Relaxed structures from a DFT study of Mn on Al's site in GaAl7N8 (Cm)

They can include metastable forms and reference structures, such as a clean host or a free molecule. Learned potentials proposed many of the starting structures, and made any amorphous part.

A periodic cell (Al27Ga4MnN32, charge -4, atomic moments summing to 3.8 μB), relaxed in r2SCAN with forces of up to 0.24 eV/Å left:
64
Lattice="-5.0094 -6.2314 -5.3961 5.0094 -6.2314 5.3961 -5.0098 -6.2314 5.3975" pbc="T T T"
Al -5.021 -7.67 -2.771
N -4.396 -9.325 -1.917
Al -2.52 -9.327 -1.829
Al -2.52 -6.211 -1.793
Al -2.501 -3.135 -1.808
N -4.36 -6.323 -1.696
N -6.831 -9.286 -0.051
Ga -4.916 -9.299 -0.047
N -1.97 -9.28 -0.043
Ga -0.012 -6.253 0.012
Al -5.004 -6.238 0.011
N -1.951 -6.216 0.029
N -1.905 -3.125 0.026
Al 0.004 -3.068 0.008
Al -0.011 -9.502 0.07
Ga -0.024 -12.199 0.231
Al -2.365 -10.96 0.867
Al -7.17 -10.902 0.908
N -4.43 -10.867 0.921
Al -2.519 -7.78 0.912
N 0.602 -7.848 0.891
Al -2.531 -4.671 0.919
N 0.603 -4.63 0.884
N 0.684 -1.593 0.886
N -4.392 -7.736 0.963
Mn -0.165 -10.977 2.402
N -6.917 -14.005 2.704
N -1.931 -14.049 2.697
Al -4.886 -10.903 2.724
Al -5.003 -7.76 2.737
N -1.909 -7.81 2.698
Al -0.012 -7.831 2.672
N -1.921 -4.658 2.7
Al -0.031 -4.64 2.654
Al -5.042 -14.059 2.753
N -6.778 -10.915 2.778
N -2.197 -10.905 2.757
N 0.514 -6.211 3.432
Al 2.408 -6.252 3.531
N -4.429 -15.598 3.631
Al -2.525 -15.585 3.62
N -4.401 -12.515 3.589
Al -2.507 -12.488 3.6
N -4.44 -9.306 3.626
Al -2.548 -9.338 3.604
N 0.662 -9.251 3.627
N -4.33 -6.248 3.564
Al -2.452 -6.238 3.637
N 2.368 -6.332 5.33
N -1.915 -12.475 5.414
N -1.967 -9.359 5.394
Ga -0.022 -9.384 5.378
N -1.715 -6.267 5.374
Al 0.304 -6.267 5.37
N -3.91 -16.942 6.288
Al -2.511 -14.063 6.286
Al -2.516 -10.907 6.288
Al -2.449 -7.752 6.278
Al 2.407 -7.841 6.321
N 0.591 -10.954 6.354
N 0.527 -7.874 6.412
N -1.894 -14.023 8.075
N -1.916 -10.914 8.086
Al -0.003 -10.941 8.172

A periodic cell (Al27Ga4MnN32, charge -3, atomic moments summing to 3 μB), relaxed in r2SCAN with forces of up to 0.22 eV/Å left:
64
Lattice="-5.0094 -6.2314 -5.3961 5.0094 -6.2314 5.3961 -5.0098 -6.2314 5.3975" pbc="T T T"
Al -5.023 -7.677 -2.744
N -4.398 -9.328 -1.888
Al -2.516 -9.321 -1.828
Al -2.522 -6.216 -1.798
Al -2.509 -3.14 -1.811
N -4.354 -6.324 -1.698
Al -0.003 -9.385 0.025
N -6.863 -9.307 -0.029
Ga -4.933 -9.318 -0.026
N -1.936 -9.293 -0.042
Al -4.993 -6.237 0.005
N -1.947 -6.22 0.024
Ga -0.011 -6.243 0.009
N -1.907 -3.138 0.019
Al -0.004 -3.114 0.009
Ga -0.091 -12.375 0.25
Al -7.321 -10.895 0.9
N -4.366 -10.924 0.893
Al -2.373 -10.923 0.931
Al -2.512 -7.782 0.915
N 0.611 -7.82 0.916
Al -2.521 -4.677 0.92
N 0.611 -4.65 0.913
N 0.662 -1.646 0.901
N -4.388 -7.747 0.976
Mn -0.215 -11.002 2.297
N -6.899 -14.004 2.69
Al -5.018 -14.028 2.704
N -1.932 -14.047 2.702
N -6.813 -10.914 2.725
Al -4.899 -10.908 2.705
Al -5.023 -7.765 2.746
N -1.916 -7.786 2.716
Al -0.006 -7.819 2.704
N -1.918 -4.675 2.713
Al -0.014 -4.655 2.689
N -2.198 -10.895 2.801
N 0.571 -6.213 3.543
N -4.43 -15.57 3.59
Al -2.522 -15.584 3.613
N -4.406 -12.503 3.586
Al -2.505 -12.483 3.617
N -4.449 -9.316 3.624
Al -2.547 -9.33 3.627
N 0.657 -9.272 3.599
Al 2.466 -6.251 3.552
N -4.418 -6.228 3.623
Al -2.521 -6.229 3.639
N 2.907 -6.304 5.324
N -1.904 -12.476 5.424
Ga 0.007 -9.367 5.36
N -1.945 -9.348 5.412
N -1.813 -6.258 5.39
Al 0.089 -6.239 5.378
N -4.072 -16.998 6.125
Al -2.499 -14.046 6.296
Al -2.503 -10.906 6.293
N 0.602 -10.942 6.35
Al -2.482 -7.778 6.296
N 0.598 -7.776 6.339
Al 2.477 -7.812 6.298
N -1.903 -14.03 8.077
N -1.91 -10.905 8.092
Al -0.004 -10.92 8.139

A periodic cell (Al27Ga4MnN32, charge -1, atomic moments summing to 4.5 μB), relaxed in r2SCAN with forces of up to 0.11 eV/Å left:
64
Lattice="-5.0094 -6.2314 -5.3961 5.0094 -6.2314 5.3961 -5.0098 -6.2314 5.3975" pbc="T T T"
Al -4.998 -7.802 -2.687
N -4.376 -9.37 -1.846
Al -2.485 -9.347 -1.804
Al -2.509 -6.242 -1.797
Al -2.48 -3.105 -1.793
N -4.361 -6.37 -1.72
N -6.952 -9.334 -0.01
Ga -5.008 -9.342 -0.013
N -1.9 -9.347 -0.002
Al -4.994 -6.25 0.008
N -1.945 -6.232 0.014
Ga -0.004 -6.233 0.008
N -1.891 -3.114 0.019
Al 0.006 -3.112 0.012
N 0.671 -10.873 0.768
Al -7.5 -10.907 0.892
N -4.42 -10.933 0.906
Al -2.525 -10.901 0.902
N -4.389 -7.777 0.941
Al -2.5 -7.797 0.908
N 0.615 -7.821 0.921
Al -2.504 -4.67 0.903
N 0.62 -4.642 0.922
N 0.618 -1.588 0.922
N -6.899 -14.026 2.694
Al -5.009 -14.013 2.7
N -1.895 -14.023 2.703
N -6.903 -10.908 2.703
Al -4.992 -10.908 2.703
N -2.085 -10.898 2.7
Mn -0.018 -10.909 2.702
Al -5.009 -7.79 2.703
N -1.895 -7.794 2.704
Al 0.01 -7.781 2.708
N -1.901 -4.669 2.7
Al 0 -4.671 2.696
N -4.379 -6.239 3.536
N -4.414 -15.569 3.57
Al -2.513 -15.575 3.591
N -4.407 -12.474 3.575
Al -2.508 -12.463 3.597
N -4.444 -9.336 3.612
Al -2.537 -9.344 3.595
N 0.682 -9.217 3.635
Al -2.488 -6.234 3.594
N 0.595 -6.208 3.59
Al 2.497 -6.232 3.587
Al -4.995 -15.579 5.381
N -1.901 -12.465 5.401
N -1.96 -9.347 5.397
Ga 0.002 -9.334 5.398
Ga -5.006 -6.229 5.383
N -1.889 -6.243 5.39
Al 0.01 -6.233 5.392
N 3.052 -6.229 5.388
Al -2.501 -14.019 6.301
Al -2.496 -10.91 6.299
N 0.613 -10.937 6.317
Al -2.499 -7.784 6.301
Al 2.509 -7.786 6.304
N 0.621 -7.74 6.335
N -1.888 -14.007 8.089
N -1.891 -10.909 8.095
Al 0.009 -10.908 8.095

A periodic cell (Al27Ga4MnN32, charge +1, atomic moments summing to 2.8 μB), relaxed in r2SCAN with forces of up to 0.12 eV/Å left:
64
Lattice="-5.0094 -6.2314 -5.3961 5.0094 -6.2314 5.3961 -5.0098 -6.2314 5.3975" pbc="T T T"
Al -5.022 -7.83 -2.7
N -4.382 -9.359 -1.831
Al -2.488 -9.349 -1.806
N -4.435 -6.281 -1.76
Al -2.492 -6.242 -1.798
Al -2.458 -3.117 -1.809
N -6.918 -12.452 0.008
N -6.968 -9.344 0
Ga -5.011 -9.347 0.002
N -1.905 -9.338 0.001
Al -5.019 -6.245 0.045
N -1.957 -6.229 -0.003
N -1.908 -3.115 -0.007
Al -7.486 -10.896 0.907
N -4.384 -10.937 0.928
Al -2.495 -10.898 0.872
N 0.604 -10.824 0.913
N -4.399 -7.769 0.939
Al -2.511 -7.787 0.903
N 0.612 -7.8 0.909
Al -2.502 -4.67 0.906
N 0.609 -4.638 0.921
N 0.613 -1.584 0.925
N -6.906 -14.015 2.701
Al -5.001 -14.016 2.69
N -1.901 -14.037 2.696
N -6.912 -10.915 2.704
Al -5.004 -10.911 2.701
N -1.847 -10.913 2.704
Mn 0.042 -10.929 2.707
Al -5.003 -7.787 2.714
N -1.902 -7.788 2.698
Al -0.013 -7.759 2.667
N -1.898 -4.671 2.699
Al 0.001 -4.675 2.7
N -4.364 -12.46 3.547
N 0.616 -9.34 3.518
N -4.419 -15.572 3.589
Al -2.516 -15.587 3.59
Al -2.473 -12.496 3.613
N -4.406 -9.355 3.596
Al -2.508 -9.321 3.605
N -4.385 -6.222 3.573
Al -2.488 -6.223 3.598
N 0.592 -6.237 3.596
Al 2.497 -6.229 3.587
Al -5.019 -15.529 5.375
N -1.904 -12.466 5.409
Ga -5.009 -12.446 5.382
Ga -0.017 -9.36 5.411
Al -5.002 -9.348 5.4
N -1.957 -9.346 5.395
Al 0.006 -6.23 5.394
N 3.055 -6.232 5.394
Ga 4.994 -6.247 5.395
Al -2.505 -14.016 6.306
Al -2.509 -10.909 6.305
N 0.612 -10.939 6.318
Al -2.501 -7.781 6.303
N 0.611 -7.765 6.298
Al 2.504 -7.796 6.297
N -1.898 -14.019 8.102
N -1.899 -10.909 8.096
Al -0.001 -10.901 8.102

A periodic cell (Al27Ga4MnN32, charge +3, atomic moments summing to 1.1 μB), relaxed in r2SCAN with forces of up to 0.14 eV/Å left:
64
Lattice="-5.0094 -6.2314 -5.3961 5.0094 -6.2314 5.3961 -5.0098 -6.2314 5.3975" pbc="T T T"
Al -5.03 -7.836 -2.744
N -4.459 -6.151 -1.857
Al -7.522 -9.365 -1.805
N -4.385 -9.331 -1.836
Al -2.488 -9.344 -1.815
Al -2.434 -6.221 -1.82
Al -2.41 -3.128 -1.81
N -6.913 -12.457 0.003
N -6.977 -9.357 0.002
Ga -5.01 -9.348 -0.006
N -1.902 -9.339 -0.004
Al -0.025 -9.29 -0.027
N -1.971 -6.229 -0.02
N -1.904 -3.117 -0.012
Al -2.498 -10.901 0.828
Al -7.434 -10.916 0.917
N -4.371 -10.938 0.917
Al -2.514 -7.788 0.893
N 0.617 -7.813 0.915
N -4.406 -7.749 0.902
Al -2.495 -4.667 0.905
N 0.606 -4.65 0.918
N 0.623 -1.594 0.907
N 0.59 -10.864 1.023
N -6.908 -14.007 2.698
Al -4.998 -14.024 2.691
N -1.896 -14.032 2.688
N -6.876 -10.909 2.698
Al -4.979 -10.905 2.69
N -1.777 -10.895 2.689
Mn 0.01 -10.903 2.693
Al -4.996 -7.786 2.693
N -1.902 -7.783 2.689
Al -0.027 -7.745 2.661
N -1.893 -4.669 2.694
Al 0.001 -4.671 2.7
N -4.359 -12.46 3.545
N 0.598 -9.43 3.488
N -4.417 -15.582 3.604
Al -2.487 -12.529 3.625
N -4.391 -9.352 3.582
Al -2.51 -9.284 3.621
N -4.382 -6.22 3.569
Al -2.483 -6.213 3.596
N 0.595 -6.246 3.593
Al 2.497 -6.234 3.574
N -1.902 -12.462 5.397
Ga -5.017 -12.448 5.379
Al -0.019 -12.441 5.449
Al -5.001 -9.365 5.384
N -1.952 -9.348 5.395
Ga -5.044 -6.307 5.356
Al 0.01 -6.236 5.389
N 3.06 -6.236 5.386
Ga -0.032 -9.364 5.459
Al -2.497 -14.028 6.306
Al -2.514 -10.908 6.307
N 0.619 -10.931 6.323
Al -2.494 -7.777 6.299
N 0.613 -7.772 6.294
Al 2.503 -7.801 6.286
N -1.898 -14.027 8.096
N -1.905 -10.907 8.094
Al -0.009 -10.902 8.106

A periodic cell (Al55Ga8MnN64, charge +2, atomic moments summing to 1.9 μB), relaxed in r2SCAN:
128
Lattice="-10.0192 -6.2314 0.0014 10.0192 -6.2314 -0.0014 -0.0004 -6.2314 10.7936" pbc="T T T"
N -1.879 -9.358 0.01
N 3.041 -9.412 0.035
N -6.926 -6.17 0.038
Al -4.934 -6.225 0.004
N 3.107 -6.245 0.003
Al 5.015 -6.228 -0.001
N 8.081 -6.222 0.003
Ga -4.937 -3.118 0.002
N -1.903 -3.111 0.003
Al -2.507 -10.901 0.91
N 0.719 -10.876 0.925
Mn 2.53 -10.906 0.908
Al -7.529 -7.823 0.943
N -4.398 -7.757 0.924
Al -2.494 -7.796 0.911
N 0.618 -7.821 0.928
Al 2.491 -7.75 0.943
N 5.621 -7.756 0.924
Al 7.526 -7.791 0.911
N -4.374 -4.703 0.924
Al -2.468 -4.672 0.91
Al 2.508 -4.677 0.906
N 5.625 -4.706 0.924
N 0.614 -4.643 0.927
N 0.614 -1.591 0.929
N 3.096 -10.907 2.633
Al -5.007 -10.906 2.706
N -1.871 -10.901 2.69
N -6.902 -7.791 2.704
Al -4.999 -7.794 2.708
N -1.901 -7.793 2.701
Al -0.007 -7.782 2.709
N 3.118 -7.78 2.704
Al 5.02 -7.779 2.709
N 8.119 -7.794 2.701
Al -4.94 -4.674 2.697
N -1.9 -4.67 2.706
Al 0.003 -4.673 2.708
N 3.112 -4.677 2.696
Al -0.008 -1.57 2.711
Al 0.01 -10.905 2.755
Al -2.481 -12.463 3.601
N 0.598 -12.469 3.598
Al 2.48 -12.514 3.611
Al -7.495 -9.359 3.608
N -4.409 -9.349 3.597
Al -2.507 -9.347 3.597
N 0.629 -9.342 3.562
Al 2.504 -9.296 3.617
N 5.598 -9.348 3.594
Al 7.515 -9.347 3.601
N -4.389 -6.23 3.56
Al -2.48 -6.232 3.605
N 0.597 -6.232 3.598
Al 2.499 -6.219 3.603
N 5.645 -6.227 3.559
N 0.63 -3.117 3.562
Ga -5.006 -12.46 5.397
N -1.897 -12.463 5.399
Al 0.004 -12.465 5.411
N 3.06 -12.454 5.387
Ga 5.016 -12.461 5.403
N 3.113 -9.355 5.391
N -6.907 -9.343 5.403
Al -4.999 -9.348 5.4
N -1.953 -9.348 5.395
Ga -0.006 -9.345 5.411
Al 5.023 -9.347 5.404
N 8.063 -9.347 5.397
Ga 10.016 -9.347 5.397
N -1.901 -6.232 5.402
Al 0.005 -6.23 5.4
N 3.058 -6.235 5.398
Al -2.499 -14.017 6.304
N 0.623 -13.99 6.321
Al 2.514 -14.024 6.303
Al -7.507 -10.902 6.29
N -4.39 -10.872 6.322
Al -2.498 -10.909 6.303
N 0.616 -10.937 6.321
Al 2.506 -10.901 6.307
N 5.627 -10.872 6.321
Al 7.52 -10.909 6.303
N -4.394 -7.822 6.323
Al -2.499 -7.786 6.304
N 0.622 -7.755 6.321
Al 2.513 -7.792 6.305
N 5.626 -7.82 6.321
N 0.621 -4.705 6.321
Al -4.998 -14.024 8.099
N -1.896 -14.02 8.101
Al 0 -14.013 8.091
N 3.116 -14.029 8.114
N -6.903 -10.902 8.095
Al -5 -10.904 8.09
N -1.898 -10.91 8.1
Al 0.003 -10.906 8.098
N 3.116 -10.901 8.1
Al 5.018 -10.903 8.099
N 8.123 -10.91 8.099
Al -4.999 -7.788 8.099
N -1.897 -7.784 8.101
Al 0 -7.795 8.09
N 3.117 -7.79 8.112
Al -0.007 -4.675 8.088
Al 2.481 -15.592 8.94
Al -7.514 -12.452 8.945
Al -2.485 -15.582 8.992
N 0.598 -15.581 8.993
N -4.422 -12.46 8.999
Al -2.506 -12.465 8.985
N 0.624 -12.464 8.958
Al 2.516 -12.459 8.992
N 5.604 -12.464 8.999
Al 7.505 -12.461 8.985
Al 2.491 -9.351 8.988
N -4.388 -9.35 8.962
Al -2.478 -9.347 8.989
N 0.589 -9.346 8.997
N 5.64 -9.346 8.961
N 0.628 -6.229 8.957
Al 0.01 -15.538 10.771
N -1.959 -12.469 10.791
Ga -0.004 -12.456 10.787
Al 0.003 -9.357 10.792
Ga 5.009 -9.351 10.788
N 3.053 -9.335 10.791
Ga -0.008 -6.281 10.765

A periodic cell (Al55Ga8MnN64, atomic moments summing to 3.7 μB), relaxed in r2SCAN:
128
Lattice="-10.0192 -6.2314 0.0014 10.0192 -6.2314 -0.0014 -0.0004 -6.2314 10.7936" pbc="T T T"
N -1.895 -9.345 0.001
N 3.105 -6.219 0.003
Al 5.009 -6.228 0.002
N 8.075 -6.226 0
N -1.909 -3.116 0.005
Al 0.001 -3.113 0.003
Ga 5.005 -3.118 0.001
Al -2.498 -10.898 0.907
Mn 2.527 -10.89 0.904
N 0.608 -10.844 0.924
Al -7.502 -7.803 0.907
N -4.384 -7.766 0.929
Al -2.497 -7.792 0.91
N 0.607 -7.806 0.925
Al 2.497 -7.761 0.909
N 5.623 -7.756 0.922
Al 7.519 -7.79 0.907
N -4.425 -4.707 0.927
Al -2.518 -4.669 0.909
Al 2.504 -4.677 0.908
N 5.631 -4.707 0.925
N 0.609 -4.636 0.926
N 0.617 -1.588 0.925
N -1.886 -10.9 2.699
Al 0.014 -10.897 2.724
Al 5.01 -10.914 2.721
Al -10.016 -7.791 2.704
N -6.904 -7.794 2.705
Al -5.004 -7.792 2.704
N -1.895 -7.793 2.704
Al 0.001 -7.787 2.705
N 3.109 -7.785 2.701
Al 5.009 -7.788 2.702
N 8.122 -7.794 2.7
N -1.905 -4.67 2.7
Al -0.004 -4.67 2.702
N 3.111 -4.681 2.701
Al 5.012 -4.677 2.701
N 3.122 -10.92 2.804
Al -2.484 -12.463 3.596
N 0.592 -12.465 3.6
Al 2.498 -12.479 3.611
Al -7.497 -9.352 3.598
N -4.413 -9.352 3.6
Al -2.51 -9.346 3.595
N 0.626 -9.339 3.569
Al 2.522 -9.343 3.613
N 5.602 -9.345 3.599
Al 7.504 -9.346 3.594
N -4.378 -6.24 3.566
Al -2.487 -6.234 3.6
N 0.589 -6.228 3.599
Al 2.495 -6.231 3.594
N 5.638 -6.232 3.559
N 0.624 -3.117 3.561
N -1.903 -12.462 5.399
Al 0.004 -12.462 5.4
N 3.051 -12.473 5.41
Ga 5.003 -12.467 5.399
N -6.913 -9.351 5.399
Al -5.005 -9.349 5.399
N -1.957 -9.346 5.397
Ga -0.004 -9.343 5.403
N 3.105 -9.341 5.411
Al 5.009 -9.345 5.4
N 8.061 -9.347 5.394
Ga 10.014 -9.347 5.394
N -1.903 -6.231 5.401
Al 0.002 -6.229 5.4
N 3.051 -6.232 5.392
Ga 5.006 -6.232 5.394
Al -2.503 -14.017 6.303
N 0.611 -13.988 6.318
Al 2.505 -14.027 6.302
Al -7.511 -10.905 6.301
N -4.394 -10.874 6.32
Al -2.502 -10.907 6.304
N 0.614 -10.936 6.319
Al 2.51 -10.903 6.304
N 5.62 -10.873 6.32
Al 7.513 -10.908 6.302
N -4.394 -7.825 6.322
Al -2.502 -7.785 6.306
N 0.612 -7.752 6.322
Al 2.506 -7.792 6.303
N 5.625 -7.82 6.317
N 0.614 -4.704 6.319
N -1.899 -14.015 8.097
Al -0.002 -14.013 8.093
N 3.11 -14.018 8.085
N -6.908 -10.903 8.093
Al -5.009 -10.905 8.097
N -1.896 -10.907 8.098
Al 0.004 -10.903 8.098
N 3.111 -10.903 8.099
Al 5.01 -10.903 8.099
N 8.119 -10.908 8.096
Al -5.011 -7.79 8.097
N -1.898 -7.784 8.101
Al 0.002 -7.786 8.099
N 3.111 -7.802 8.084
Al 5.009 -7.792 8.094
Al -0.001 -4.674 8.095
Al -2.488 -15.577 8.992
N 0.587 -15.574 8.983
Al 2.488 -15.572 8.96
Al -7.489 -12.473 8.985
N -4.412 -12.463 8.987
Al -2.514 -12.461 8.987
N 0.622 -12.461 8.958
Al 2.521 -12.463 8.994
N 5.602 -12.463 8.997
Al 7.507 -12.46 8.99
N -4.386 -9.348 8.957
Al -2.489 -9.347 8.994
N 0.59 -9.344 8.997
Al 2.498 -9.347 8.991
N 5.635 -9.346 8.958
N 0.629 -6.227 8.954
N 3.039 -15.497 10.736
N -6.881 -12.557 10.747
Ga 5 -15.572 10.786
Al 0.007 -15.548 10.779
Al -5.002 -12.483 10.788
N -1.966 -12.458 10.792
Ga -0.011 -12.45 10.792
N 3.053 -9.365 10.792
Ga 0.012 -6.238 10.784

A periodic cell (Al55Ga8MnN64, charge -1, atomic moments summing to 4.5 μB), relaxed in r2SCAN:
128
Lattice="-10.0192 -6.2314 0.0014 10.0192 -6.2314 -0.0014 -0.0004 -6.2314 10.7936" pbc="T T T"
Ga -5.012 -9.344 0.008
Ga -0.003 -6.231 0.001
N 3.11 -6.212 0.006
Al 5.017 -6.231 0.007
N -1.9 -3.118 0.004
Al 0.006 -3.116 0.004
N 3.053 -3.139 0
Al -2.476 -10.901 0.907
N 0.438 -10.868 0.925
Mn 2.498 -10.919 0.911
Al -7.505 -7.793 0.898
N -4.384 -7.76 0.935
Al -2.503 -7.79 0.909
N 0.609 -7.816 0.923
Al 2.511 -7.78 0.899
N 5.632 -7.754 0.933
Al 7.514 -7.794 0.907
N -4.398 -4.707 0.926
Al -2.51 -4.67 0.907
Al 2.508 -4.678 0.907
N 5.636 -4.705 0.927
N 0.614 -4.642 0.927
N 0.612 -1.596 0.924
Al -5.001 -10.907 2.703
N -1.925 -10.902 2.725
Al -0.019 -10.904 2.707
Al 5.011 -10.908 2.716
Al -10.01 -7.788 2.702
N -6.909 -7.79 2.706
Al -5.01 -7.784 2.703
N -1.891 -7.796 2.703
Al 0.009 -7.796 2.701
N 3.109 -7.785 2.705
Al 5.008 -7.792 2.702
N 8.127 -7.792 2.702
N -1.895 -4.67 2.703
Al 0.002 -4.672 2.702
N 3.113 -4.679 2.702
N 3.166 -10.911 2.858
Al -2.496 -12.466 3.602
N 0.586 -12.465 3.602
Al 2.498 -12.457 3.603
Al 2.525 -9.356 3.608
Al -7.492 -9.347 3.598
N -4.423 -9.345 3.604
Al -2.521 -9.346 3.599
N 0.621 -9.347 3.565
N 5.619 -9.338 3.602
Al 7.511 -9.344 3.593
N -4.365 -6.241 3.567
Al -2.48 -6.236 3.598
N 0.594 -6.23 3.599
Al 2.501 -6.234 3.594
N 5.628 -6.235 3.566
N 0.629 -3.119 3.563
N -1.905 -12.465 5.403
Al 0.004 -12.464 5.397
N 3.049 -12.477 5.412
N -6.916 -9.351 5.402
Al -5.009 -9.348 5.402
N -1.959 -9.346 5.4
Ga -0.003 -9.347 5.395
N 3.105 -9.336 5.416
Al 5.009 -9.345 5.395
N 8.065 -9.349 5.396
Ga -5.021 -6.235 5.391
N -1.9 -6.231 5.402
Al 0.005 -6.231 5.401
N 3.048 -6.232 5.396
Ga 5.002 -6.232 5.399
Ga -0.003 -3.117 5.398
Al -2.501 -14.019 6.306
N 0.61 -13.991 6.319
Al 2.504 -14.026 6.304
Al -7.51 -10.904 6.309
N -4.394 -10.873 6.321
Al -2.501 -10.909 6.306
N 0.614 -10.938 6.318
Al 2.511 -10.903 6.3
N 5.62 -10.873 6.317
Al 7.514 -10.909 6.303
N -4.393 -7.823 6.32
Al -2.502 -7.786 6.306
N 0.61 -7.756 6.32
Al 2.504 -7.794 6.303
N 5.627 -7.821 6.319
N 0.614 -4.707 6.321
N -1.897 -14.018 8.097
Al 0.003 -14.022 8.098
N 3.108 -14.02 8.078
N -6.906 -10.904 8.095
Al -5.007 -10.904 8.103
N -1.885 -10.909 8.097
Al 0.013 -10.907 8.098
N 3.108 -10.903 8.097
Al 5.005 -10.904 8.097
N 8.112 -10.909 8.098
Al 10.018 -10.908 8.101
Al -5.014 -7.798 8.097
N -1.897 -7.786 8.098
Al 0.003 -7.786 8.099
N 3.108 -7.802 8.078
Al 5.004 -7.786 8.097
N -4.369 -9.349 8.949
Al -2.501 -15.574 8.993
N 0.584 -15.579 8.989
Al 2.496 -15.571 8.986
Al -7.495 -12.476 8.994
N -4.4 -12.462 8.985
Al -2.508 -12.462 8.988
N 0.627 -12.466 8.959
Al 2.528 -12.468 8.996
N 5.591 -12.466 8.99
Al 7.495 -12.467 8.989
Al -2.483 -9.349 8.993
N 0.592 -9.346 8.996
Al 2.501 -9.346 8.992
N 5.623 -9.345 8.954
N 0.62 -6.233 8.952
N 3.093 -15.454 10.718
N -6.859 -12.6 10.718
N -1.926 -15.56 10.784
Al -0.016 -15.575 10.792
Ga 4.995 -15.572 10.788
Al -5.01 -12.475 10.79
N -1.957 -12.459 10.792
N 8.039 -12.478 10.781
Ga 10.003 -12.464 10.791

A periodic cell (Al55Ga8MnN64, charge +1, atomic moments summing to 2.8 μB), relaxed in r2SCAN:
128
Lattice="-10.0192 -6.2314 0.0014 10.0192 -6.2314 -0.0014 -0.0004 -6.2314 10.7936" pbc="T T T"
N -1.882 -9.354 0.007
N -1.964 -6.23 0
N 3.108 -6.237 0.003
N 8.08 -6.224 0.002
N -1.907 -3.115 0.004
Al 0.003 -3.116 0
N 3.055 -3.103 0.003
Al -2.502 -10.901 0.908
N 0.685 -10.866 0.926
Mn 2.561 -10.893 0.925
Al -7.518 -7.798 0.931
N -4.396 -7.755 0.922
Al -2.495 -7.794 0.91
N 0.618 -7.821 0.922
Al 2.499 -7.768 0.918
N 5.62 -7.759 0.918
Al 7.522 -7.792 0.909
N -4.409 -4.701 0.935
Al -2.496 -4.669 0.913
Al 2.506 -4.674 0.908
N 5.628 -4.706 0.921
N 0.612 -4.639 0.922
N 0.618 -1.583 0.926
N -1.872 -10.903 2.692
Al 0.022 -10.905 2.737
N -6.902 -7.784 2.707
Al -4.999 -7.792 2.706
N -1.897 -7.794 2.701
Al -0.001 -7.79 2.704
N 3.114 -7.796 2.697
Al 5.017 -7.787 2.703
N 8.12 -7.796 2.7
Al 10.016 -7.794 2.706
Al -4.984 -4.68 2.725
N -1.902 -4.671 2.703
Al 0.001 -4.673 2.703
N 3.114 -4.681 2.7
Al 5.013 -4.677 2.7
N 3.109 -10.927 2.762
Al -2.482 -12.464 3.597
N 0.595 -12.469 3.606
Al 2.49 -12.493 3.63
Al -7.498 -9.354 3.598
N -4.411 -9.352 3.594
Al -2.506 -9.348 3.593
N 0.631 -9.344 3.568
Al 2.517 -9.33 3.628
N 5.597 -9.347 3.601
Al 7.506 -9.348 3.597
N -4.384 -6.237 3.568
Al -2.485 -6.234 3.602
N 0.59 -6.234 3.595
Al 2.494 -6.233 3.59
N 5.641 -6.231 3.554
N 0.625 -3.116 3.559
N -1.902 -12.464 5.399
Al 0.001 -12.464 5.409
N 3.054 -12.469 5.414
Ga 5.008 -12.466 5.406
N -6.909 -9.349 5.394
Al -5 -9.348 5.396
N -1.955 -9.348 5.395
Ga -0.005 -9.344 5.409
N 3.109 -9.344 5.413
Al 5.016 -9.347 5.407
N 8.06 -9.347 5.395
Ga 10.013 -9.347 5.393
N -1.903 -6.233 5.401
Al 0.003 -6.232 5.397
N 3.055 -6.234 5.387
Ga 5.01 -6.231 5.391
Al -2.504 -14.018 6.304
N 0.614 -13.99 6.321
Al 2.507 -14.03 6.303
Al -7.512 -10.903 6.286
N -4.393 -10.874 6.317
Al -2.501 -10.908 6.302
N 0.616 -10.937 6.322
Al 2.51 -10.903 6.313
N 5.622 -10.873 6.323
Al 7.515 -10.909 6.301
N -4.394 -7.825 6.323
Al -2.502 -7.786 6.304
N 0.617 -7.754 6.324
Al 2.509 -7.787 6.306
N 5.622 -7.819 6.322
N 0.615 -4.706 6.316
Al -5.003 -14.023 8.101
N -1.9 -14.016 8.099
Al -0.004 -14.012 8.093
N 3.114 -14.022 8.095
N -6.905 -10.899 8.081
Al -5.004 -10.903 8.088
N -1.9 -10.908 8.097
Al 0.001 -10.905 8.099
N 3.113 -10.898 8.108
Al 5.014 -10.902 8.102
N 8.121 -10.909 8.095
Al -5.004 -7.787 8.097
N -1.898 -7.785 8.1
Al -0.001 -7.789 8.097
N 3.114 -7.786 8.106
Al -0.007 -4.674 8.087
Al 2.484 -15.58 8.935
Al -2.483 -15.58 8.991
N 0.592 -15.578 8.983
N -4.419 -12.458 8.995
Al -2.509 -12.461 8.987
N 0.624 -12.463 8.958
Al 2.52 -12.463 8.993
N 5.606 -12.463 8.997
Al 7.509 -12.461 8.986
Al -7.506 -12.448 8.957
N -4.386 -9.349 8.956
Al -2.483 -9.347 8.991
N 0.591 -9.344 8.996
Al 2.495 -9.343 8.993
N 5.641 -9.345 8.961
N 0.628 -6.225 8.955
N 3.04 -15.591 10.746
Al 0.017 -15.554 10.772
Al -4.962 -12.458 10.792
Ga -0.007 -12.455 10.789
Al 5.013 -12.46 10.791
N -6.914 -12.435 10.783
Ga -4.981 -9.345 10.784
Ga 5.009 -9.349 10.79
Ga 0.004 -6.25 10.776
